Calculated properties

Task: estimate the r²SCAN result for V2Co9Zn intermetallic in P4/mmm, no. 123.
Answer: mean atomic volume 11.1 Å³/atom